First-principles data

PBEsol gives a single rhenium atom on the (110) face of molybdenum (remark: the same calculation in r2SCAN+rVV10 missed its lab check on barriers) a surface migration energy by the hopping mechanism, easiest direction of 0.805 eV.